Formula & Case & Method & Remark & d_Ba–N (3 nearest N) [Å] & Longitudinal force constant Φ$_L$(Ba–N) for the 3 N atoms nearest to Ba [eV/Å²] & Separation between barium and its 4th closest neighboring nitrogen atom [Å] & Ba–N stretching force constant for the 4th nearest N atom [eV/Å²] \\
\hline
gallium nitride & Ba$_{\mathrm{Ga}}$ defect, charge -1 & HSE & from a small supercell, whose images affect the defect strongly & 2.39 & 8.2 & 2.45 & 6.7 \\